ZrCu2Sn (space group P63/mmc), neutral Cu antisite on the Sn site, supercell of 32 atoms | r2SCAN+SOC | mean density of states in a window of roughly ±0.4 eV centred on EF 0.214 states/eV per atom
Ta3Nb5N8 (space group P-6m2), C substitutional on N (site 1 of 4), doped with 12.5% carbon | r2SCAN | mean density of states in a window of roughly ±0.4 eV centred on EF 0.220 states/eV per atom
TiMo3S5Se3 (space group P3m1) | rev-vdW-DF2 | mean density of states in a window of roughly ±0.4 eV centred on EF 0.166 states/eV per atom
UIr2Si2 (space group I4/mmm) | PBEsol+SOC | mean density of states in a window of roughly ±0.4 eV centred on EF 1.205 states/eV per atom | largest atomic spin magnetic moment 1.210 μB | maximum magnitude of the site-projected orbital moment 1.645 μB [measured: UIr2Si2 (CaBe2Ge2 type, P4/nmm): ordered moment = 0.1 μB (for U, neutron diffraction)]
ZrTa2Ir9 (space group P4/mmm) | AM05 | mean density of states in a window of roughly ±0.4 eV centred on EF 0.500 states/eV per atom
Ti2CN (space group P3m1), neutral N vacancy (site 3 of 3), supercell of 48 atoms | MGGAC | mean density of states in a window of roughly ±0.4 eV centred on EF 0.292 states/eV per atom
NbW7 (space group P4/mmm), Cr substitutional on Nb, 1/4 substitution | HSE06 | mean density of states in a window of roughly ±0.4 eV centred on EF 0.307 states/eV per atom
La5GaAl2 (space group I4/mcm) | r2SCAN+SOC | mean density of states in a window of roughly ±0.4 eV centred on EF 0.963 states/eV per atom
cubic Laves phase TaCr2, Pb substitutional on Cr, 1/16 substitution | MS-PBEl | mean density of states in a window of roughly ±0.4 eV centred on EF 0.850 states/eV per atom
EuAu2Ge2 (space group I4/mmm), neutral Eu vacancy, supercell of 25 atoms | LDA+U+SOC | mean density of states in a window of roughly ±0.4 eV centred on EF 0.409 states/eV per atom | total spin magnetic moment of the cell 28.04 μB | largest atomic spin magnetic moment 6.692 μB | maximum magnitude of the site-projected orbital moment 0.040 μB
Heusler Co2MnGa (space group Fm-3m), Re substitutional on Ga, doped with 12.5% rhenium | LDA | mean density of states in a window of roughly ±0.4 eV centred on EF 0.668 states/eV per atom | total spin magnetic moment of the cell 36.07 μB | largest atomic spin magnetic moment 2.854 μB
LaRhSn2 (space group P21/m) | AM05 | mean density of states in a window of roughly ±0.4 eV centred on EF 0.435 states/eV per atom
Ti3VGe4Si4 (space group C2) | r2SCAN | mean density of states in a window of roughly ±0.4 eV centred on EF 0.324 states/eV per atom
Sc3NiGa3Si2 (space group P31m), neutral Si vacancy, supercell of 27 atoms | v2-sregTM | mean density of states in a window of roughly ±0.4 eV centred on EF 0.434 states/eV per atom
YRuAl11 (space group P-1), neutral Y-on-Al antisite (next to 10 Al), 26-atom cell | PBEsol | mean density of states in a window of roughly ±0.4 eV centred on EF 0.434 states/eV per atom
LiNi2P2 (space group I4/mmm), neutral P vacancy, 25-atom cell | MS-PBEl | mean density of states in a window of roughly ±0.4 eV centred on EF 0.525 states/eV per atom